First-principles data

At the r²SCAN+rVV10 level, a Cl atom (bonded to Mo) of intact adsorbed MoOCl4 on adsorbate-free CoSi2(111) cut to expose an intact Si-Co-Si sandwich layer (adsorbed at a surface density of 0.91 × 10¹⁴ per cm²) (remark: partly dissociated, with a bond stretched by over 18%; at best metastable, as a reacted form is lower) shows a r(Cl-Mo) of 2.30 Å and a vertical distance above the highest heavy atom of the adsorbate-free surface of 4.1 Å.